DFT results

r2SCAN+U run on VO2 in Pbca finished: nearest neighbours (V–O) = 1.74 Å